First-principles data

Calculations on the In5NAs3Sb (11-20) surface (space group R3m) (8.4 Å thick film) with SG4 yield an EA of 4.25 eV. Calculations on Co(Ni) (next to 6 Fe and 6 Ni) in Fe2Ni7 (space group P-31m) (sublattice concentration 1/21) with DFT-r2SCAN yield a ΔE_sub of 0.08 eV. Calculations on the (11-20) surface of Mg2NiSi (space group P63/mmc) (10.2 Å film) with DFT-r2SCAN (remark: doubtful) yield a DOS near EF (about ±0.2 eV) of 0.245 states/eV per atom. With DFT-HSE06, we obtain for CdGa5Al5O16 (space group Cm) a unit cell dimension a of 10.07 Å, a lattice parameter b of 5.832 Å and a lattice constant c of 9.842 Å. Calculations on a sheet of PbCdBr2I2 (space group C2/m) (3 layers) with PBEsol+D3(BJ) yield a VBM depth below vacuum of 6.26 eV. With MACE-MPA-0 (machine-learned potential), we obtain for the Ti3TaIn2C2 (11-20) surface (space group P3m1) (4.7 Å thick film) a specific surface energy of 2.00 J/m^2. With DFT-PBEsol, we obtain for a (100) film of AgBS2 (about 13 Å thick (on the ordered crystal's own axes), with Se for the outermost S) an EA of 4.21 eV. Calculations on Pd8Al2Sb (space group C2/m) with PET-MAD-S 1.6 (machine-learned potential) (remark: without LO-TO splitting) yield a highest optical phonon frequency at Γ of 327 cm-1. Calculations on a sheet of HfZrS2Te2 (space group P2/m) (1 layer) with HSE06+D3(BJ) (remark: doubtful: the run may have ended in a false, metastable or unconverged electronic or spin state) yield a computed energy band gap of 0.00 eV. Calculations on W2C3 (space group Imm2) with AM05 yield a DOS near EF (about ±0.4 eV) of 0.367 states/eV per atom. With PBEsol+DMFT, we obtain for As substituting for Si in GdMnSi (space group P4/nmm) (1 in 8) a largest long-lived d-shell local moment in the paramagnetic state of 2.038 μB and a maximum short-time (τ = 0) d-shell moment of 2.680 μB. With AM05, we obtain for He(i)^0 in WCr4Al (space group F-43m) (24-atom host supercell) a DOS near EF (about ±0.4 eV) of 0.732 states/eV per atom. With DFT-r2SCAN, we obtain for BaLaFeO4 (space group I4mm) a DOS near EF (about ±0.4 eV) of 0.189 states/eV per atom, a degree of spin polarisation around EF of -66.86 % and a highest spin magnetic moment among all atomic sites of 3.813 μB. Calculations on RuCo2GeSi2 (space group P4mm) with PET-OMat-S (machine-learned potential) yield a polycrystalline shear modulus in the Voigt-Reuss-Hill approximation of 46.41 GPa, a modulus of elasticity (Hill average) of 128.0 GPa, an elastic stiffness c11 of 270.9 GPa, an elastic stiffness c12 of 148.1 GPa, an elastic stiffness c13 of 152.0 GPa and an elastic stiffness c33 of 180.5 GPa. Calculations on V(Ta)^0 in ScTaRuIr (space group F-43m) (32-atom host supercell) with optB88-vdW yield a DOS near EF (about ±0.4 eV) of 0.672 states/eV per atom. Calculations on the ScIr2Ga4 (0001) surface (space group R-3m) (13.8 Å thick film) with DFT (LDA) yield a WF of 4.41 eV. Calculations on MgSc6Sn (space group P-6m2) with SCAN+rVV10 yield a DOS near EF (about ±0.4 eV) of 1.337 states/eV per atom. With MGGAC, we obtain for BeHg3Te4 (space group P-43m) a computed energy band gap of 1.45 eV. Calculations on the Ta5Sb4 (001) surface (space group I4/m) (7.0 Å thick film) with DFT-r2SCAN yield a DOS near EF (about ±0.2 eV) of 0.748 states/eV per atom. With MS1, we obtain for Mg2Cd2HgSeTe4 (space group Cm) a computed energy band gap of 1.11 eV. With BEEF-vdW, we obtain for a neutral Ir-on-Mn antisite in MnIr3 (space group I4/mmm) (32-atom cell) a DOS near EF (about ±0.4 eV) of 0.947 states/eV per atom, a degree of spin polarisation around EF of 3.23 %, a total magnetization of the cell of 2.399 μB and a highest spin magnetic moment among all atomic sites of 2.885 μB. Calculations on V(Cu)^0 (site 1 of 3) in La4Cu3Bi8 (space group P-4m2) (30-atom host supercell) with r2SCAN+SOC yield a DOS near EF (about ±0.4 eV) of 0.380 states/eV per atom. Calculations on the Ti3Ni3Ge2Si (10-10) surface (space group P-62m) (21.3 Å thick film) with HSE12s (remark: doubtful: it includes the strain energy of another functional's geometry) yield a specific surface energy of 2.46 J/m^2. Calculations on the (110) surface of BeSiSb2 (space group I-42d) (10.2 Å film) with DFT-r2SCAN yield a computed minimum direct band gap of 0.723 eV.